Simulation summary

compound, space group, system, functional, remark, formation energy [eV]
TaNb3S4Se4, No. 156, "neutral V(Nb) (site 1 of 3), 36-site supercell, all Δμ = 0 relative to the elemental phases", PET-OMAD-S (machine-learned potential), doubtful: it includes the strain energy of another functional's geometry, 5.1
BaB6, No. 166, "neutral C(i), 28-atom supercell at +3% equibiaxial strain parallel to (111), Ba-rich growth conditions", LAK, doubtful: it includes the strain energy of another functional's geometry, 3.7
LiSr4Mg, I422, "neutral Li vacancy, 24-atom cell, from the pure elements", GGA-PBE, doubtful: it includes the strain energy of another functional's geometry, 0.8
RuRhAl2, No. 123, "neutral Rh(Ru), 32-site supercell, all Δμ = 0 relative to the elemental phases", GGA-PBE, doubtful: it includes the strain energy of another functional's geometry, -1.1
InBP2, No. 160, "neutral V(In), 28-site supercell, all Δμ = 0 relative to the elemental phases", LDA, -, -0.3
Li2RhGa, No. 216, "neutral V(Li) (next to 4 Li and 4 Rh), 32-site supercell, all Δμ = 0 relative to the elemental phases", GGA-PBE, doubtful: it includes the strain energy of another functional's geometry, 0.9
fluorite-type CoSi2, Fm-3m, "neutral Si vacancy, 24-atom cell, Si-rich", MACE-MPA-0 (machine-learned potential), -, 2.2
SnSb2S2Te2, No. 160, "neutral V(Sn), 28-site supercell, all Δμ = 0 relative to the elemental phases", rev-vdW-DF2, doubtful, 1.9
BaSrTi2O6, No. 8, "neutral O(i), 30-site supercell, all Δμ = 0 relative to the elemental phases", r²SCAN, doubtful: it includes the strain energy of another functional's geometry, 2.0
beta-Mg2P2O7, C2/m, "neutral Mg vacancy, 33-atom cell, from the pure elements", GGA-PBEsol, -, 9.4
tetragonal MgF2, -, "neutral V(Mg), 24-atom supercell at -2.4% equibiaxial strain parallel to (001), Mg-rich growth conditions", PBE+D3, doubtful: it includes the strain energy of another functional's geometry, 13.0
Al2CTe, No. 160, "neutral H(i), 64-site supercell, all Δμ = 0 relative to the elemental phases", SevenNet-l3i5+D3(BJ) (machine-learned potential), -, -0.1
Mg5ZnO6, P31m, "neutral O vacancy (site 2 of 3), 36-atom cell, from the pure elements", MACE-MPA-0+D3(BJ) (machine-learned potential), -, 6.9
CsOs2O6, No. 141, "neutral V(O), 36-site supercell, all Δμ = 0 relative to the elemental phases", MACE-MPA-0 (machine-learned potential), -, 3.2
Sn2GeSiO8, Cmmm, "neutral H interstitial, 24-atom cell, from the pure elements", GGA-PBE, doubtful: it includes the strain energy of another functional's geometry, 1.3
ordered Sn0.2Si0.8C, No. 160, "neutral Si(Sn), 40-site supercell, all Δμ = 0 relative to the elemental phases", GGA-PBEsol, doubtful: it includes the strain energy of another functional's geometry, -3.3
KTlI2, No. 123, "neutral K(Tl), 32-site supercell, all Δμ = 0 relative to the elemental phases", MACE-MPA-0 (machine-learned potential), -, -1.6
ordered Ga0.25Al0.75N, No. 8, "neutral V(N) (site 1 of 4), biaxial strain: -2.25%, strain plane: (001) ({10-11} in the hexagonal basis), cell size: 32 atoms, reference: pure elements", GGA-PBEsol, -, 5.7
BeHgZn2Te4, No. 6, "neutral Te(i), 32-site supercell, all Δμ = 0 relative to the elemental phases", PBE+D3(BJ), doubtful: it includes the strain energy of another functional's geometry, 1.4
ordered Ge0.5Si2.5N4, No. 82, "neutral Ge(Si) (site 2 of 2), 28-site supercell, all Δμ = 0 relative to the elemental phases", LDA, -, 2.3
ZnSiO3, R32, "neutral Si-on-Zn antisite, 40-atom cell, from the pure elements", GGA-PBEsol, -, 1.8
rocksalt SnTe, -, "neutral F(i), Te-rich case, periodic cell with 32 atoms", r²SCAN, doubtful: it includes the strain energy of another functional's geometry, -2.9
SD-Li2PNO2, -, "neutral V(N), 48-site supercell, all Δμ = 0 relative to the elemental phases", r²SCAN, -, 4.3
ordered Mg0.75Cd0.25Te, No. 215, "neutral Cd(i), 32-site supercell, all Δμ = 0 relative to the elemental phases", GGA-PBE, -, 1.7
ordered Ge1.5Si1.5N4, No. 174, "neutral V(Ge), 28-site supercell, all Δμ = 0 relative to the elemental phases", GGA-PBEsol, -, 9.4
WNbSe2Te2, No. 156, "neutral Nb(Te) (next to 3 Nb), 24-site supercell, all Δμ = 0 relative to the elemental phases", vdW-DF2, doubtful: it includes the strain energy of another functional's geometry, 1.1
PbF4, No. 139, "neutral V(F) (2-fold site), Pb-rich case, periodic cell with 25 atoms", PET-OMat-S+D3(BJ) (machine-learned potential), -, 0.1
ordered AlP0.5As0.5, No. 160, "neutral As(P), 28-site supercell, all Δμ = 0 relative to the elemental phases", GGA-PBE, -, 0.3
TaMoSe2Te2, P-6m2, "neutral Te interstitial, 24-atom cell, from the pure elements", MACE-MPA-0 (machine-learned potential), doubtful: it includes the strain energy of another functional's geometry, 3.1
AlN, -, "neutral N(i), N-rich case, periodic cell with 36 atoms", RPBE, doubtful: it includes the strain energy of another functional's geometry, 5.0
CsO2, No. 139, "neutral C(i), 24-atom supercell at -2% equibiaxial strain parallel to (001), Cs-rich growth conditions", LDA, doubtful: it includes the strain energy of another functional's geometry, -4.6
Mo2Se3Te, Pmn21, "neutral Se-on-Mo antisite (next to 6 Se), 24-atom cell, from the pure elements", MACE-MPA-0+D3(BJ) (machine-learned potential), -, 3.6